DFT results

RPBE//r2SCAN+rVV10 gives the etch reaction ZrF4(s) + 3 CH3COOH(g) → ZrF(CH3COO)3(g) + 3 HF(g) of bulk ZrF4 (space group C2/c) (remark: only r2SCAN+rVV10 has a lab check's verdict) an overall reaction energy per atom removed of 1.42 eV.